Simulation summary

| Crystal | Symmetry | System | Functional | Remark | Surface formation energy [J/m2] |
|---|---|---|---|---|---|
| InGaSe3 | No. 9 | (010)-oriented surface, thickness t = 11.9 Å | HISS | doubtful: it includes the strain energy of another functional's geometry | 0.33 |
| CaAuSb | No. 186 | (10-10)-oriented surface, thickness t = 12.1 Å | PET-OMAD-S (machine-learned potential) | - | 0.88 |
| CsHgFCl2 | P21/m | (010) surface, 9.0 Å film | optB88-vdW | doubtful: it includes the strain energy of another functional's geometry | 0.31 |
| Ba2Pt2Al | No. 166 | (10-11)-oriented surface, thickness t = 15.0 Å | PBEsol | doubtful: the cells may differ in a second way, such as a distortion that only some of them made, so their differences needn't come from the stated change | 0.84 |
| BaCd | No. 221 | (110)-oriented surface, thickness t = 11.7 Å | HSE06 | doubtful: it includes the strain energy of another functional's geometry | 0.41 |
| FePd3 | R-3m | (11-20) surface, 8.2 Å film | MS-PBEl | doubtful: it includes the strain energy of another functional's geometry | 1.78 |
| α-cristobalite germanium dioxide | - | (101)-oriented surface, thickness t = 8.2 Å | optB86b-vdW | doubtful: it includes the strain energy of another functional's geometry | 0.51 |
| Ni6SbTe2 | I4mm | (100) surface, 7.5 Å film | BEEF-vdW | doubtful: it includes the strain energy of another functional's geometry | 1.00 |
| Pb4SnSSe4 | C2/m | (010) surface, 4.3 Å film | r2SCAN | - | 0.20 |
| RbK3Na2As2 | No. 156 | (11-20)-oriented surface, thickness t = 13.3 Å | PET-OMat-S (machine-learned potential) | - | 0.27 |
| Zr2Ir6B | No. 225 | (111)-oriented surface, thickness t = 18.6 Å | MACE-MPA-0 (machine-learned potential) | - | 2.36 |
| InBiO2 | No. 166 | (10-10)-oriented surface, thickness t = 8.7 Å | r2SCAN+D3(BJ)-ATM | - | 0.98 |
| Sr3IrN3 | P63/m | (0001) surface, 7.9 Å film | PBEsol | - | 0.69 |
| InSnI3 | No. 12 | (110)-oriented surface, thickness t = 8.6 Å | HISS+SOC | doubtful: it includes the strain energy of another functional's geometry | 0.08 |
| PbSn5Se6 | C2/m | (010) surface, 12.7 Å film | MACE-MPA-0 (machine-learned potential) | - | 0.19 |
| Sc5Rh6Ga | No. 71 | (001)-oriented surface, thickness t = 6.7 Å | r2SCAN+SOC | doubtful: it includes the strain energy of another functional's geometry | 1.85 |
| InGaBP3 | No. 8 | (010)-oriented surface, thickness t = 5.5 Å | r2SCAN | - | 0.82 |
| Ir2PdGa3 | P4/mmm | (110) surface, 4.1 Å film | HISS | doubtful: it includes the strain energy of another functional's geometry | 1.91 |
| LaPt2ZnSi | P4/nmm | (100) surface, 8.4 Å film | r2SCAN+SOC | doubtful: it includes the strain energy of another functional's geometry | 1.17 |
| Pd3AgTe | P21/m | (010) surface, 9.4 Å film | WC | doubtful: it includes the strain energy of another functional's geometry | 1.05 |
| CaLaRh4In2 | No. 187 | (11-20)-oriented surface, thickness t = 4.5 Å | optB88-vdW | doubtful: it includes the strain energy of another functional's geometry | 1.19 |
| FePt2Ni | No. 119 | (100)-oriented surface, thickness t = 3.7 Å | r2SCAN | - | 2.18 |
| SrAu2SnS4 | No. 23 | (100)-oriented surface, thickness t = 12.9 Å | PBEsol+D3(BJ) | doubtful: it includes the strain energy of another functional's geometry | 0.81 |
| Sr4CaO5 | No. 87 | (110)-oriented surface, thickness t = 16.9 Å | r2SCAN+D4 | - | 1.09 |